Simulation summary

GeS2 (I-42d), Te substituting for S, 5% Te / HSE06 / cell length a 5.790 Å / lattice parameter c 9.073 Å / average distance from the dopant site to its 2 nearest neighbors 2.544 Å / atomic volume change ΔΩ/Ω_0 2.696 %
Cu₄Si₂Y₃ (C2/m), neutral point defect v_Y (site 2 of 2), 27-atom supercell / GGA-PBEsol / average DOS within approximately ±0.4 eV of the Fermi level 0.568 states/eV per atom
AlHfPd₁₄ (P4/mmm) / rMGGAC / average DOS within approximately ±0.4 eV of the Fermi level 0.901 states/eV per atom
CaV2O5 (Pmmn), Al substituting for V, 1 in 8 / DSH (remark: doubtful) / computed widest band gap in the vicinity of the Fermi level 3.716 eV
Cr₂Si₂Yb (I4/mmm), (100) surface, slab thickness = 5.6 Å / PBEsol+SOC (remark: doubtful) / surface energy 1.94 J/m2
In2AlPSbAs (Pm) / TPSSh (remark: doubtful: it includes the strain energy of another functional's geometry) / enthalpy of mixing ΔH_mix from the Pm end members In₂AlPAs₂ and In₂AlPSb₂ 3.866 meV/atom
Al₃Sc₂Zn (R3̄m) / LDA / cell volume per atom 16.8 Å^3/atom
ordered Ga₀.₅Al₀.₅As₀.₅Sb₀.₅ (R3m), neutral point defect Sbᵢ, 32-atom supercell / r²SCAN / maximum host-atom displacement 1.845 Å